Calculated properties

1. ordered Ge2.5Si0.5C (space group R3m): LDA V/N 16.0 A^3/atom